Calculated properties

When triclinic Nb₅Ta₄Ti₂ in P1̄, #2 is calculated with r2SCAN, the wavelength at the reflectance minimum is 540 nm and the minimum reflectance of the dip is 47 %.